1. cubic TiTaFeIr [F-43m]: r2SCAN+rVV10 formation energy from the elements -0.49 eV per atom
2. tetragonal Fe5PtPdNi3 [P4mm]: PET-OMat-S (machine-learned potential) average volume per atom 12.2 Å³/atom
3. Cs2MnF4 [I4/mmm]: HSE06 hybrid DFT computed bandgap energy 4.51 eV
4. tetragonal Sc5Ru4In [P4/mmm]: r2SCAN meta-GGA lattice constant a 3.232 Å, c-axis length 16.79 Å, volumetric mass density 7.043 g/cm³, mean nearest-neighbour distance 2.775 Å
5. cubic krypton [Fm-3m], at 2 GPa: DFT-LDA electron effective mass 0.35 m_e [experiment: Kr (solid, Fm-3m) at ambient pressure: electron mass 0.5 m_e (from Wannier series of methyl iodide impurity, impurity absorption spectra)]
6. monoclinic Ru6Cu2IrCo6 [Cm], +1.6% uniaxial strain along [001]: DFT (PBEsol) (remark: not the ground state) density of states N(E) averaged over approximately E_F ± 0.4 eV 1.347 states/eV per atom, spin polarization around the Fermi energy -12.93 %, maximum site-projected spin moment 1.420 μ_B, strain energy 3.831 meV/atom, stress along the uniaxial loading direction (positive for tension) 6.267 GPa
7. Ba4Mg3Li [P4/mmm]: r2SCAN+SOC formation energy from the elements -0.04 eV per atom
8. tetragonal LiFe2B2 [I4/mmm]: SevenNet-l3i5 (machine-learned potential) bulk modulus 159 GPa